Simulation summary

Crystal & Theory & N-C distance in the transition state (breaking bond) [Å] & Magnitude of the transition state's imaginary frequency (rigid slab) [cm-1] & Net Bader charge on the adsorbate in the transition state [e] & Zero-point correction to the forward barrier [eV] \\
\hline
reaction CH$_{3}$N(C)CCHN(CH$_{2}$)CH$_{2}$* → CH$_{2}$N(CH$_{2}$)CHC* + CH$_{3}$NC* on Ni-terminated δ-Ni$_{2}$Si(100) (axes b < a < c) & rev-vdW-DF2 & 2.17 & 267 & -0.81 & -0.08 \\
CH$_{3}$C(CH$_{3}$)NC(CH$_{3}$)(O)O(a) → CH$_{3}$C(CH$_{3}$)N(a) + CH$_{3}$C(O)O(a) on the copper (111) surface & rev-vdW-DF2 & 1.94 & 272 & -1.09 & -0.04 \\
the reaction CH3N(C)CH2CH2NCH* → CH3N(C)CH2CH2N* + CH* on Al/Ni-terminated NiAl(110) & rev-vdW-DF2 & 1.88 & 440 & -2.48 & -0.06 \\
elementary step CNC(CH2)NC* → CH2CNC* + CN* on CoSi(100) with mixed Co/Si termination & rev-vdW-DF2 & 2.01 & 304 & -1.11 & -0.10 \\